Calculated properties

rutile HfO₂(110) slab, 13.8 Å slab
functional: r2SCAN
mean distance to the nearest neighbour: 2.011 Å
distance between the film's outermost nuclei: 13.11 Å
shortest distance between two atoms: 1.940 Å

tetragonal SrCo₂As₂(101) slab (space group #139), 3.7 Å slab
functional: PBE
mean distance to the nearest neighbour: 2.455 Å
distance between the film's outermost nuclei: 2.650 Å
shortest distance between two atoms: 2.270 Å

orthorhombic CuSe₂(100) slab, 10.0 Å slab
functional: PBEsol
mean distance to the nearest neighbour: 2.385 Å
distance between the film's outermost nuclei: 9.306 Å
shortest distance between two atoms: 2.354 Å

monoclinic ZnSiO₃(100) slab (space group #12), 17.6 Å slab
functional: PBEsol
mean distance to the nearest neighbour: 1.800 Å
distance between the film's outermost nuclei: 16.99 Å
shortest distance between two atoms: 1.652 Å

Zr2PdZn (space group P4/mmm), (110) surface, 9.5 Å film
functional: PBEsol
mean distance to the nearest neighbour: 2.806 Å
distance between the film's outermost nuclei: 7.716 Å
shortest distance between two atoms: 2.764 Å

HfTiCSi (space group Pmc21), (010) surface, 4.8 Å film
functional: PBE
mean distance to the nearest neighbour: 2.251 Å
distance between the film's outermost nuclei: 3.777 Å
shortest distance between two atoms: 2.186 Å

C54 TiGe2 (space group Fddd), (100) surface, 6.2 Å film
functional: PBEsol
mean distance to the nearest neighbour: 2.546 Å
distance between the film's outermost nuclei: 5.054 Å
shortest distance between two atoms: 2.509 Å

tetragonal NiCuAl₂(110) slab (space group #123), 4.1 Å slab
functional: PBE
mean distance to the nearest neighbour: 2.495 Å
distance between the film's outermost nuclei: 2.155 Å
shortest distance between two atoms: 2.464 Å

γ′-TiCo₃(111) slab, 8.2 Å slab
functional: PBEsol
mean distance to the nearest neighbour: 2.455 Å
distance between the film's outermost nuclei: 6.164 Å
shortest distance between two atoms: 2.441 Å

hcp Pd(101̄0) slab, 7.1 Å slab
functional: PBEsol
remark: doubtful: the cells may differ in a second way, such as a distortion that only some of them made, so their differences needn't come from the stated change
mean distance to the nearest neighbour: 2.659 Å
distance between the film's outermost nuclei: 4.652 Å
shortest distance between two atoms: 2.659 Å

Nb2SC MAX phase (space group P63/mmc), (11-20) surface, 8.2 Å film
functional: PBEsol
mean distance to the nearest neighbour: 2.234 Å
distance between the film's outermost nuclei: 6.990 Å
shortest distance between two atoms: 2.104 Å

trigonal Cd₃S₂Te(112̄0) slab (space group #164), 8.0 Å slab
functional: PBE
mean distance to the nearest neighbour: 2.602 Å
distance between the film's outermost nuclei: 7.325 Å
shortest distance between two atoms: 2.508 Å